DFT results

compound & space group & method & result \\
\hline
C12H14N2O2S4 & P21/c & r2SCAN+rVV10 & electron density of states mass 3.0 m_e; effective density of conduction states at 300 K 1.3e+20 per cm³; distance to the next conduction band 0.06 eV; hole mass 7.1 m_e; hole density of states mass 11 m_e; effective density of valence states at 300 K 8.7e+20 per cm³ \\
TiCrCeO$_6$ & No. 102 & r2SCAN+U & mean electron effective mass 5.50 electron masses \\
Hf2RhAu & P4/mmm & r2SCAN meta-GGA & states at the Fermi level per eV per atom of its element (Hf 5d) 0.97; states at the Fermi level per eV per atom of its element (Rh 4d) 0.58; states at the Fermi level per eV per atom of its element (Au 5d) 0.13 \\
LaIrPtGe2 & P4/nmm & r2SCAN meta-GGA & plasma frequency 3.93 eV; rms Fermi velocity 5.72 ×10⁵ m/s; resistivity times mean free path 18.5 ×10⁻¹⁶ Ω m²; lowest plasma frequency 1.85 eV; highest plasma frequency 4.64 eV; resistivity times mean free path along best axis 13.3 ×10⁻¹⁶ Ω m² \\